First-principles data

formula	space group	system	method	remark	result
MoW5Ir4Ni2	Cm	-	HSE06 hybrid DFT	doubtful: it includes the strain energy of another functional's geometry	ΔH_f 0.02 eV atom⁻¹
Hf2Zr2GaSi	C2	-	PET-MAD-S 1.6 (machine-learned potential)	-	ΔH_f -0.66 eV atom⁻¹
Y2CI2	P-3m1	atomically thin sheet, 2-layer	rVV10	-	cleaving energy 0.35 J m⁻²
IrPt4Pd3	I4/mmm	(100) slab, 7.8 Å thick	DFT (PBEsol)	-	near-Fermi-level density of states (DOS, window half-width ≈ 0.2 eV) 1.694 states/eV per atom
In6AlP6As	P1	silicon replacing phosphorus (SiP) (site 4 of 6), 1 in every 12 substituted	HSE06 hybrid DFT	-	substitution energy 2.37 eV
LiSrBi	P4/nmm	(100) surface, 4.8 Å film	PBEsol+D3(BJ)	-	VBM depth below vacuum 3.02 eV
Sr3AlO4H	I4/mcm	neutral oxygen monovacancy (VO), 36-atom cell, μ_i = μ_i(pure element)	MACE-MPA-0+D3(BJ) (machine-learned potential)	-	defect formation enthalpy ΔH_f 6.77 eV
Pb3CdS2Se2	R-3m	gallium replacing cadmium (GaCd), 1 in every 4 substituted	r2SCAN meta-GGA	-	calculated gap between the highest occupied and lowest unoccupied levels 0.000 eV
SrCa4O5	C2/m	(010) surface, 5.1 Å film	r²SCAN+D3(BJ)-ATM	-	VBM depth below vacuum 3.29 eV
YSiO	R-3m	arsenic replacing silicon (AsSi), 1 in every 14 substituted	r2SCAN meta-GGA	-	substitution energy 0.38 eV
InAlAsSb	Pmn2_1	(110) slab, 11.2 Å thick	DFT (PBEsol)	-	CBM depth below vacuum 3.94 eV
Ir2Co	I4/mmm	(101) slab, 10.3 Å thick	r2SCAN meta-GGA	-	mean nearest-neighbour distance 2.545 angstrom; distance between the top and bottom atomic planes of the slab 9.324 angstrom; closest atom–atom distance 2.520 angstrom